{"compound": "Fm-3m K2S(110)/Ima2 Ca2Al2O5(010)", "method": "r2SCAN+rVV10 with HSE06 band edges", "valence band step from Ca2Al2O5 to K2S [eV]": 0.85, "conduction band step from Ca2Al2O5 to K2S [eV]": -1.09}
{"compound": "Fm-3m Cs2GeF6(111)/P4_2/nmc ZrO2(101)", "method": "r2SCAN+rVV10 with HSE06 band edges", "valence band step from ZrO2 to Cs2GeF6 [eV]": -1.73, "conduction band step from ZrO2 to Cs2GeF6 [eV]": 1.37}
{"compound": "I4/mmm Ca2ZnN2(001)/P-4m2 InGaAs2(100) [zincblende (110)]", "method": "r2SCAN+rVV10 with HSE06 band edges", "valence band step from InGaAs2 to Ca2ZnN2 [eV]": 0.29, "conduction band step from InGaAs2 to Ca2ZnN2 [eV]": 1.33}
{"compound": "P4/nmm LaCuOS(101)/C2/c Y2SiO5(11-1)", "method": "r2SCAN+rVV10 with HSE06 band edges", "valence band step from Y2SiO5 to LaCuOS [eV]": 3.12, "conduction band step from Y2SiO5 to LaCuOS [eV]": -0.58}
{"compound": "I-42d ZnSnSb2(110) on I-42d AgAlTe2(110), fit 3", "method": "r2SCAN+rVV10 with HSE06 band edges", "remark": "this method missed its lab check", "valence band step from AgAlTe2 to ZnSnSb2 [eV]": 0.90, "conduction band step from AgAlTe2 to ZnSnSb2 [eV]": -0.70}
{"compound": "R-3m CuInO2(11-20)/F-43m NdPdBi(110)", "method": "r2SCAN+rVV10 with HSE06 band edges", "remark": "4f levels left out", "valence band step from NdPdBi to CuInO2 [eV]": -1.75, "conduction band step from NdPdBi to CuInO2 [eV]": -0.28}
{"compound": "F-43m GaAs(110)/I-42d ZnGeAs2(110)", "method": "r2SCAN+rVV10", "remark": "not checked against measurements", "valence band step from ZnGeAs2 to GaAs [eV]": -0.12, "conduction band step from ZnGeAs2 to GaAs [eV]": 0.21}
{"compound": "Cmcm La3TaO7(100) on I4/mmm BaO2(001)", "method": "r2SCAN+rVV10 with HSE06 band edges", "valence band step from BaO2 to La3TaO7 [eV]": 0.23, "conduction band step from BaO2 to La3TaO7 [eV]": 1.30}
{"compound": "P6_322 BaAl2O4(0001)/R-3 NiTiO3(0001)", "method": "r2SCAN+rVV10 with HSE06 band edges", "valence band step from NiTiO3 to BaAl2O4 [eV]": -0.32, "conduction band step from NiTiO3 to BaAl2O4 [eV]": 1.15}
{"compound": "Pbca PdSe2(001)/Fd-3m CoCr2O4(100)", "method": "r2SCAN+rVV10 with HSE06 band edges", "valence band step from CoCr2O4 to PdSe2 [eV]": 1.55}
{"compound": "C2/m Gd3BiO3(20-1)/R-3m KSmS2(0001)", "method": "r2SCAN+rVV10 with HSE06 band edges", "remark": "4f levels left out", "valence band step from KSmS2 to Gd3BiO3 [eV]": 0.56, "conduction band step from KSmS2 to Gd3BiO3 [eV]": -1.91}
{"compound": "I4/mmm Ba2ZrO4(001)/Pnma Nd2S3(101)", "method": "r2SCAN+rVV10 with HSE06 band edges", "remark": "4f levels left out", "valence band step from Nd2S3 to Ba2ZrO4 [eV]": -1.07, "conduction band step from Nd2S3 to Ba2ZrO4 [eV]": 2.11}
{"compound": "P2_1/c La2SiO5(10-1)/P4_12_12 TeO2(100)", "method": "r2SCAN+rVV10 with HSE06 band edges", "valence band step from TeO2 to La2SiO5 [eV]": -0.34, "conduction band step from TeO2 to La2SiO5 [eV]": 1.78}
{"compound": "P-4m2 InGaSb2(100) [zincblende (110)]/I-42d CuAlSe2(110)", "method": "r2SCAN+rVV10 with HSE06 band edges", "valence band step from CuAlSe2 to InGaSb2 [eV]": 1.13, "conduction band step from CuAlSe2 to InGaSb2 [eV]": -1.07}
{"compound": "R-3c IrF3(01-12)/F-43m BeSe(110)", "method": "r2SCAN+rVV10 with HSE06 band edges", "valence band step from BeSe to IrF3 [eV]": -0.26, "conduction band step from BeSe to IrF3 [eV]": -0.36}
{"compound": "Pnma Bi2S3(100)/P31c Si3N4(10-10)", "method": "r2SCAN+rVV10 with HSE06 band edges", "valence band step from Si3N4 to Bi2S3 [eV]": 0.06}
{"compound": "Pbam Bi2Al4O9(010)/F-43m ZnSe(110)", "method": "r2SCAN+rVV10 with HSE06 band edges", "valence band step from ZnSe to Bi2Al4O9 [eV]": -1.61, "conduction band step from ZnSe to Bi2Al4O9 [eV]": -0.09}
{"compound": "P-3m1 La2O2S(01-11)/Pnma SrHfO3(001)", "method": "r2SCAN+rVV10 with HSE06 band edges", "valence band step from SrHfO3 to La2O2S [eV]": 0.88, "conduction band step from SrHfO3 to La2O2S [eV]": -0.78}
{"compound": "Pnma SrIn2O4(001)/P-4m2 AlInAs2(112) [zincblende (110)]", "method": "r2SCAN+rVV10 with HSE06 band edges", "valence band step from AlInAs2 to SrIn2O4 [eV]": -2.65, "conduction band step from AlInAs2 to SrIn2O4 [eV]": -0.56}
{"compound": "Pnma LaInO3(110)/Pnma SrZnO2(001)", "method": "r2SCAN+rVV10 with HSE06 band edges", "valence band step from SrZnO2 to LaInO3 [eV]": -0.28, "conduction band step from SrZnO2 to LaInO3 [eV]": 0.21}
{"compound": "R-3c MgCO3(10-14)/C2/m ZnV2O6(10-1)", "method": "r2SCAN+rVV10 with HSE06 band edges", "valence band step from ZnV2O6 to MgCO3 [eV]": -0.21, "conduction band step from ZnV2O6 to MgCO3 [eV]": 3.35}
{"compound": "I4/mmm Ca4P2O(001) on I23 Bi12SiO20(100)", "method": "r2SCAN+rVV10 with HSE06 band edges", "valence band step from Bi12SiO20 to Ca4P2O [eV]": 1.75}
{"compound": "P6_3/mmc LiNbO2(0001)/Pca2_1 HfO2(210)", "method": "r2SCAN+rVV10 with HSE06 band edges", "valence band step from HfO2 to LiNbO2 [eV]": 3.78, "conduction band step from HfO2 to LiNbO2 [eV]": 0.10}
{"compound": "P2_1/c HfO2(10-1)/P2_1 Te2O5(001)", "method": "r2SCAN+rVV10 with HSE06 band edges", "valence band step from Te2O5 to HfO2 [eV]": 0.03, "conduction band step from Te2O5 to HfO2 [eV]": 2.36}